DFT results

Q: What does DFT-r2SCAN give for delafossite CuScO2 [R-3m]?
A: The energy above competing phases is 12 meV/atom.

Task: estimate the DFT-r2SCAN result for monoclinic Al32AsP31 [Pm].
Answer: energy above competing phases 36 meV/atom

Q: What does DFT-r2SCAN give for monoclinic Tl2Mg10Cd4InAlSe16 [Pm] (remark: with spin-orbit coupling)?
A: The energy above competing phases is 42 meV/atom.

Q: What does r2SCAN+U give for monoclinic niobium vanadium oxide NbV2O6 [Pc]?
A: The energy above competing phases is 7 meV/atom.

Q: What does DFT-r2SCAN give for hexagonal Zr3C2Te [P6_3/mmc]?
A: The energy above competing phases is 13 meV/atom.

Task: estimate the DFT-r2SCAN result for In8Ga3N11 [P21].
Answer: energy above competing phases 17 meV/atom

Task: estimate the r2SCAN+rVV10 result for monoclinic GdCd7Zn8AsTe7Se8 [Cm].
Answer: energy above competing phases 75 meV/atom and cohesive energy 2.84 eV/atom

Task: estimate the r2SCAN+rVV10 result for LiGdHg30Se8S24 [Cm].
Answer: energy above competing phases 60 meV/atom

Q: What does DFT-r2SCAN give for trigonal lithium calcium oxide Li2CaO2 [P-3m1]?
A: The energy above competing phases is 26 meV/atom.

Task: estimate the DFT-r2SCAN result for Ba5In3HfTa3O18 [P-1] (remark: with spin-orbit coupling).
Answer: energy above competing phases 31 meV/atom

Q: What does r2SCAN+rVV10 give for orthorhombic scandium vanadium oxide ScVO4 [Pnma]?
A: The energy above competing phases is 40 meV/atom.

Q: What does DFT-r2SCAN give for Ni2B [Fm-3m]?
A: The energy above competing phases is 38 meV/atom and the states at Fermi level is 0.40 per eV per atom.

Task: estimate the r2SCAN+rVV10 result for cubic magnesium platinum telluride MgPtTe [F-43m] (remark: with spin-orbit coupling).
Answer: energy above competing phases 89 meV/atom

Task: estimate the DFT-r2SCAN result for monoclinic Zr2N2Po [P2_1/m] (remark: with spin-orbit coupling).
Answer: energy above competing phases 58 meV/atom

Q: What does DFT-r2SCAN give for tetragonal BaSiP2 [I-42d]?
A: The energy above competing phases is 40 meV/atom.

Q: What does DFT-r2SCAN give for Fe9Al2B9 [Cmcm]?
A: The energy above competing phases is 4 meV/atom and the states at Fermi level is 0.31 per eV per atom.

Task: estimate the DFT-r2SCAN result for monoclinic Ti(SO4)(OH)2 [P2_1/c].
Answer: energy above competing phases 49 meV/atom

Task: estimate the DFT-r2SCAN result for cubic La3Cu3Bi4 intermetallic [I-43d] (remark: with spin-orbit coupling).
Answer: energy above competing phases 44 meV/atom

Q: What does DFT-r2SCAN give for monoclinic Ti2Ir3Al intermetallic [C2/m]?
A: The energy above competing phases is 25 meV/atom and the states at Fermi level is 0.37 per eV per atom.

Task: estimate the DFT-r2SCAN result for K5Ba3Bi4Hf4O24 [P-42m].
Answer: energy above competing phases 15 meV/atom

Task: estimate the DFT-r2SCAN result for cubic Rb2TlAsO3 [P2_13] (remark: with spin-orbit coupling).
Answer: energy above competing phases 41 meV/atom

Task: estimate the DFT-r2SCAN result for Nb31VGe15B [Cm].
Answer: energy above competing phases 23 meV/atom and states at Fermi level 0.36 per eV per atom

Q: What does DFT-r2SCAN give for orthorhombic ZnSc4Hf(AsO4)6 [Imm2]?
A: The energy above competing phases is 14 meV/atom and the cohesive energy is 5.35 eV/atom.

Q: What does DFT-r2SCAN give for monoclinic terbium zirconium nitride Tb5ZrN6 [C2/m]?
A: The energy above competing phases is -7 meV/atom and the states at Fermi level is 0.13 per eV per atom.

Task: estimate the DFT-r2SCAN result for monoclinic LaMoSbO6 [P2_1/m].
Answer: energy above competing phases 40 meV/atom

Q: What does r2SCAN+rVV10 give for CsSc16Hf12B6S24 [P2/m]?
A: The energy above competing phases is 30 meV/atom and the states at Fermi level is 0.36 per eV per atom.

Q: What does r2SCAN+rVV10 give for MgZn2In4Al3SnSbN12 [P1]?
A: The energy above competing phases is 29 meV/atom and the cohesive energy is 4.34 eV/atom.

Q: What does DFT-r2SCAN give for GdTiNbO6 [Pna21]?
A: The energy above competing phases is 4 meV/atom.

Q: What does r2SCAN+rVV10 give for monoclinic ordered Cd1.5Zn3.5Cl8 [Pm]?
A: The energy above competing phases is 34 meV/atom.

Q: What does r2SCAN+U+rVV10 give for triclinic Mn2GeSi4O12 [P-1]?
A: The energy above competing phases is 51 meV/atom.

Q: What does DFT-r2SCAN give for trigonal Zr24O7N20 [P-31m]?
A: The energy above competing phases is 84 meV/atom and the states at Fermi level is 0.31 per eV per atom.

Task: estimate the r2SCAN+rVV10 result for monoclinic NH4Cd2F5 [P2_1/m].
Answer: energy above competing phases 25 meV/atom